Rh<sub>4</sub>V<sub>3</sub>Ti (I4/mmm); r2SCAN meta-GGA (remark: doubtful: the cell and its end members may not have kept one structure); mixing enthalpy with respect to P4/mmm TiRh and P4/mmm VRh 31.53 meV atom⁻¹
Rh<sub>4</sub>VTi<sub>3</sub> (I4/mmm); MACE-MPA-0 (machine-learned potential) (remark: doubtful: the cell and its end members may not have kept one structure); mixing enthalpy with respect to P4/mmm TiRh and P4/mmm VRh 25.24 meV atom⁻¹